Simulation summary

AM05 run on Ga3B2As4Sb (space group R3m, no. 160), (11-20) surface plane, slab thickness = 3.9 Å (remark: doubtful: it includes the strain energy of another functional's geometry) finished: surface energy σ = 0.30 J m-2
GGA-PBEsol run on AgBiO2 (space group C2/m, no. 12), (0 1 0) surface plane, slab thickness = 7.1 Å finished: surface energy σ = 0.29 J m-2
EAM (force field) run on hcp Ni (space group P63/mmc), (0001) surface, 4.1 Å film finished: surface energy σ = 1.43 J m-2 [expt.: Ni (Fm-3m): mean surface energy 1.86 J/m²]
GGA-PBE run on Rb2PtS2 (space group Immm, no. 71), (1 0 0) surface plane, slab thickness = 3.7 Å finished: surface energy σ = 0.49 J m-2
SevenNet-0 (machine-learned potential) run on rhombohedral perovskite LaAlO3, (11-20) surface plane, slab thickness = 5.4 Å finished: surface energy σ = 1.07 J m-2
vdW-DF-cx run on Hf2TiN3 (space group C2/m), (100) surface, 13.2 Å film (remark: doubtful: it includes the strain energy of another functional's geometry) finished: surface energy σ = 2.06 J m-2
GGA-PBE run on TaV (space group P21/m, no. 11), (1 0 0) surface plane, slab thickness = 5.5 Å finished: surface energy σ = 2.56 J m-2
GGA-PBEsol run on Y3Au2 (space group P4/mbm), (100) surface, 4.0 Å film finished: surface energy σ = 1.30 J m-2